Calculated properties

We ran r2SCAN+rVV10 on BaPd4Bi12 [Im-3] and found that its theoretical band gap with spin-orbit coupling is 0.00 eV.

When Ba4SbTeI2 [P2/m] is calculated with r2SCAN+rVV10, the volume is 43.5 Å³ per atom.